Calculated properties

| Compound | Symmetry | Case | Theory | Remark | Result |
|---|---|---|---|---|---|
| B1 MgO | - | carbon dopant on an oxygen site, charge -1, spin 1/2, about D3d symmetry, nucleus: O with 6 Mg at 2.04 to 2.14 Å, 3.07 Å from the atom with the most spin, mean of 6 alike | hybrid DFT (HSE06) | - | oxygen-17 hyperfine interaction tensor eigenvalue closest to zero 2.81 MHz; ¹⁷O HFC principal value A_ii (second largest in magnitude) 2.87 MHz; largest-magnitude principal value of the ¹⁷O hyperfine tensor 3.06 MHz; core spin-polarisation contribution to A_iso(¹⁷O) -0.13 MHz |
| the aqueous cleavage of the In-As bond of In(OH)2(H2O)-AsH2 (a cluster model of InAs) by HF2⁻ | - | 3 further explicit waters, etchant at 1 mol/L, a path on which the metal first binds the new group | ωB97M-V/SMD//B3LYP-D4 | this method missed its lab check; includes the metal's uptake of water; the metal may hold too few waters | Gibbs free energy of the reactant complex relative to the separated reactants at 25 °C -13.5 kJ/mol; ΔG‡(TS1) vs. separated reactants (In–F formation, 25 °C) 3.7 kJ/mol; ΔG for forming the first intermediate, with the bond unbroken and a new non-water ligand on the metal, from the separate reactants at 25 °C -17.2 kJ/mol; relative free energy of the second transition structure (H transfer) at 25 °C, with the sum of the isolated reactants set to zero 60.8 kJ/mol; ΔG(separated reactants → Int2) at 25 °C, with the bond still intact and a new ligand other than water on the metal 18.9 kJ/mol; free energy of the In–F bond-forming transition state TS3 relative to the isolated reactants at 25 °C 50.6 kJ/mol |
| ZnO | P63mc | interstitial H at the inversion domain boundary of the type IDB* on (10-10), charge +1 | DFT (r2SCAN) | not checked against measurements | E_seg at the most favorable fault site, negative for attraction to the fault -0.365 eV |
| substitutional Ni (Si site) at the (101) twin boundary of NiSi in the MnP structure | - | solute coverage of 0.99 nm⁻² | RPBE | not checked against measurements; a lower structure may exist | segregation energy at the most favourable site relative to the corresponding bulk NiSi site, negative if bound -0.26 eV |